| Crystal | Space group | Theory | States at the Fermi level [per eV per atom] |
|---|---|---|---|
| ordered Mg0.5Zn4.5Ag | P6/mmm | r²SCAN | 0.22 |
| Bi4InS7 | Cm | r²SCAN+rVV10 | 0.38 |
| ordered Hf0.5Ti0.5CuSi2 | P4mm | r²SCAN | 0.41 |
| CuPdLaSi2 | I-4m2 | r²SCAN | 0.36 |
| AuIr2Nb2 | P4/mbm | r²SCAN | 0.63 |
| NiAuAl4 | P4/mmm | r²SCAN | 0.34 |
| Sr3Fe2O7 | I4/mmm | r²SCAN+U | 0.092 |
| Ni7HfP2 | I4/mmm | r²SCAN | 0.40 |
| RhFeTi6 | I4/mmm | r²SCAN | 1.17 |
| InZnTiHf | P4mm | r²SCAN | 0.49 |
| SrNiC | P4/nmm | r²SCAN+rVV10 | 0.45 |
| Sc6CuZn5 | Cmmm | r²SCAN | 0.74 |
| Zn3AuIrNiZr3 | P-6 | r²SCAN | 0.53 |
| SbAs2Se6 | C2/c | r²SCAN+rVV10 | 0.28 |
| Al2Rh3Zr | P4/mmm | r²SCAN | 0.42 |
| Au11CuCa | C2/m | r²SCAN | 0.25 |
| La2ZnRhO6 | R-3 | r²SCAN | 0.13 |
| In4AgPd2Ba | R-3m | r²SCAN | 0.41 |
| Ba6AgAu2N | R3 | r²SCAN | 0.73 |
| Sn2Al3ZnY3 | P-62m | r²SCAN | 0.41 |
| Zn2Pt3Sc3 | P6_3/mcm | r²SCAN | 0.59 |
| GaCrCo2 | Fm-3m | r²SCAN | 0.50 |
| FeAg3O4 | I-42m | r²SCAN+U | 0.49 |
| Zr3ScSb2 | I4mm | r²SCAN | 0.92 |